Computed values

According to r2SCAN+U, Rb3Pb2NiF9 (P-3m1) has an electron effective mass mn* (density of states) of 2.3 m_0, an effective density of states in the conduction band at 300 K of 9e+19 cm⁻³, an energy offset of the next same-spin conduction band of 0.00 eV, a hole effective mass mh* of 0.88 m_0, a density-of-states mass md* for holes of 0.87 m_0 and a Nv at 300 K of 2e+19 cm⁻³. At the r2SCAN level, Sc5Si2Te (I4/mcm) shows a ρ × λ (worst axis) of 28.1 ×10⁻¹⁶ Ω m² and a degree of transport spin polarisation of 6 %. According to r2SCAN, Ba2AcRhO6 (C2/m) has an average QTAIM atomic volume of Ba of 23.9 Å³, an average QTAIM atomic volume of Rh of 10.1 Å³, an average QTAIM atomic volume of Ac of 20.1 Å³ and an average QTAIM atomic volume of O of 14.0 Å³. According to r2SCAN, Ba4LaIr3O12 (C2/m) has a ratio of bulk modulus to shear modulus of 3.26, a longitudinal wave velocity of 4.47 km/s, a transverse speed of sound of 2.09 km/s, a Debye-averaged speed of sound of 2.35 km/s, a ΘD of 282 K and a minimum lattice thermal conductivity κ_min of 0.78 W/(m·K).